Within DFT (PBEsol), Se substituting for S in Mo4GaTe4S4 [I-4m2] (1 in 8) is found to have a density of states within about 0.4 eV of the Fermi level of 0.589 states/eV per atom, a spin polarisation near the Fermi level of -6.76 %, a net spin moment of the cell of 1.543 μB and a largest spin moment on one atom of 0.156 μB.
Within hybrid DFT (HSE06), the point defect Ti_Mn (site 1 of 2) in Mn₄AuC₂As [P6̄m2, #187] (on 1 of 16 sublattice sites) is found to have a density of states within about 0.4 eV of the Fermi level of 0.355 states/eV per atom, a spin polarisation near the Fermi level of -15.94 %, a net spin moment of the cell of 44.72 μB and a largest spin moment on one atom of 3.333 μB.
Pt substituting for Ir in RuIrNi2Al4 [R-3m] (1 in 4) was studied in DFT (PBEsol), where its density of states within about 0.4 eV of the Fermi level equals 0.482 states/eV per atom.
Within DFT (r2SCAN), the point defect B_N (next to 6 V) in Ti₂V₂CN₃ [R3̄m, #166] (on 1 of 12 sublattice sites) is found to have a density of states within about 0.4 eV of the Fermi level of 0.488 states/eV per atom.
The point defect Cᵢ⁰ in Ru₅Rh [R32, #155] (supercell of 24 atoms) was studied in r2SCAN+SOC, where its density of states within about 0.4 eV of the Fermi level equals 0.855 states/eV per atom.
Within DFT (r2SCAN), MnFe₅Pd₃Ni₃ [Cm, #8] is found to have a density of states within about 0.4 eV of the Fermi level of 0.628 states/eV per atom, a spin polarisation near the Fermi level of -58.89 % and a largest spin moment on one atom of 3.898 μB.
Cu3Au-type VPt₃ was studied in DFT (r2SCAN), where its density of states within about 0.4 eV of the Fermi level equals 0.877 states/eV per atom, its spin polarisation near the Fermi level equals 58.48 % and its largest spin moment on one atom equals 1.736 μB. Experiment gives VPt3 (phase not stated) an ordered moment of 1 μB (for V, 1.7 K, atomically ordered).
Within WC, the point defect V_Ru⁰ (site 2 of 2) in Ti₅Ru₄Zn [P4/mmm, #123] (supercell of 40 atoms) is found to have a density of states within about 0.4 eV of the Fermi level of 0.496 states/eV per atom.
Within DFT (PBEsol), Hf3Ti5Si8 [Pm] is found to have a density of states within about 0.4 eV of the Fermi level of 0.367 states/eV per atom.
A neutral La-on-Al antisite in LaZnAl2Si [I4mm] (25-atom cell) was studied in M06-SX, where its density of states within about 0.4 eV of the Fermi level equals 0.321 states/eV per atom.
Zr₃Co₈Ni [Cm, #8] was studied in DFT (r2SCAN), where its density of states within about 0.4 eV of the Fermi level equals 1.009 states/eV per atom, its spin polarisation near the Fermi level equals -48.23 % and its largest spin moment on one atom equals 1.762 μB.
Ga substituting for B (7-fold site) in FeB4 [P63/mmc] (1 in 32) was studied in hybrid DFT (HSE06), where its density of states within about 0.4 eV of the Fermi level equals 0.086 states/eV per atom and its spin polarisation near the Fermi level equals 17.39 %.
BaRh₂GaAs [I4mm, #107] was studied in r2SCAN+SOC, where its density of states within about 0.4 eV of the Fermi level equals 0.316 states/eV per atom.
TaMo₃Se₈ [Pm, #6] was studied in vdW-DF3-opt1 (remark: doubtful: the average over energy may be far from the value at the Fermi level itself, and can even change the other way), where its density of states within about 0.4 eV of the Fermi level equals 0.343 states/eV per atom.
The point defect Bᵢ⁰ in Ba₂CuN₂ [I4/mmm, #139] (supercell of 25 atoms) was studied in DFT-LDA, where its density of states within about 0.4 eV of the Fermi level equals 0.390 states/eV per atom.
Within OFR2, the point defect Pb_Al in MoSi2-type Au₂Al (on 1 of 9 sublattice sites) is found to have a density of states within about 0.4 eV of the Fermi level of 0.284 states/eV per atom.